We ran DFT-PBEsol on LaIn2BiSe4 (P2/m) and found that its mean atomic volume is 29.1 Å³ per atom.
We ran DFT (r2SCAN) on BaGaTaO₅ (C2/c) and found that its hole conductivity effective mass (directional harmonic mean) is 2.792 m_e.
When a (001)-oriented NbPtAu surface (Cmcm) (film 4.6 angstroms in thickness) is calculated with DFT (r2SCAN), the work function Φ is 4.76 eV.
We ran hybrid DFT (HSE06) on a (001) film of Hf2O (about 8 Å thick) and found that its calculated bandgap is 0.00 eV.
When ScZrS₃ (P6̄c2) is calculated with mBEEF, the formation energy from the elements is -1.88 eV per atom.
When Pb4MgSe3S2 (P1) is calculated with PET-MAD-S 1.6 (machine-learned potential), the polycrystalline shear wave velocity is 1.812 km s⁻¹ and the ΘD (elastic) is 200.2 K.
When MnFeAu4Ag12 (P-1) is calculated with MACE-MPA-0 (machine-learned potential), the incompressibility is 92 GPa.
When Ti₂Co₅Ag₃ (P3m1) is calculated with DFT-PBEsol, the unit cell dimension a is 2.652 angstrom and the c is 22.13 angstrom.
We ran hybrid DFT (HSE06) on Sb_{As}⁰ (site 5 of 5) in In₆Ga₂As₅Sb₃ (Cm) (relative to the pure elements, supercell of 32 atoms) (remark: doubtful: it includes the strain energy of another functional's geometry) and found that its energy of formation is 0.41 eV.
When Ca₃AgIn₂ (P4/mmm) is calculated with DFT (r2SCAN), the formation energy from the elements is -0.47 eV per atom.
We ran DFT (r2SCAN) on Ir_{Nb} in C15 NbCr₂ (Fd3̄m) (substitution level 1/8) and found that its unit cell dimension a is 6.877 angstrom, its ⟨d⟩ from the doped site to its 16 NNs is 2.860 angstrom and its relative variation of the volume per atom is -1.574 %.
We ran DFT (r2SCAN) on Se_{Ni}⁰ (next to 2 S and 4 Se) in a sheet of ordered NiSe₁.₅S₀.₅ (36-atom host supercell) and found that its thickness between the outermost atoms is 2.950 angstrom, its mean outward NN displacement Δr around the defect is 0.217 angstrom and its maximum host-atom displacement is 0.257 angstrom.
We ran optPBE-vdW on a (101̄0)-oriented Ti₂SnO₆ surface (P3̄1m) (film 13.0 angstroms in thickness) and found that its CBM depth below vacuum is 5.08 eV.
We ran SevenNet-l3i5 (machine-learned potential) on ordered Hf₀.₅Zr₀.₃₇₅Ti₀.₁₂₅ (Pmn2₁) and found that its mean atomic volume is 22.2 Å³ per atom.
We ran hybrid DFT (HSE06) on Sr₂Zn₃O₅ (Immm) and found that its unit cell dimension a is 3.364 angstrom, its lattice constant b is 4.213 angstrom, its c is 18.31 angstrom, its crystal density is 5.776 g/cc, its mean nearest-neighbor separation is 2.115 angstrom and its shortest interatomic contact is 1.941 angstrom.
We ran DFT-PBEsol on Al_{Ga}⁰ (site 3 of 3) in Ga₃Al₂BAs₆ (P3m1) (relative to the pure elements, supercell of 48 atoms) and found that its energy of formation is -0.23 eV.